ZnGa2Se4 (zinc gallium selenide), free-standing 2D crystal, with the lattice vectors of ZnGa2S4 by HSE06 hybrid DFT → theoretical band gap 1.8 eV
bulk Janus 3R-MoSSe, +1% uniaxial strain parallel to [11-20] by GFN1-xTB (tight binding) → lowest optical phonon at the zone centre (negative if imaginary) 166.0 cm⁻¹
alpha-Bi2Rh, +1.5% (001) biaxial strain by DFT-LDA → theoretical band gap 0.0 eV; vs lab value: unstrained Bi2Rh (phase not stated): band gap = 0 eV (a metal, no gap)
AlIn3Y2N6 in Cm by GGA-PBEsol → hole mass (harmonic mean over directions) 0.698 m_e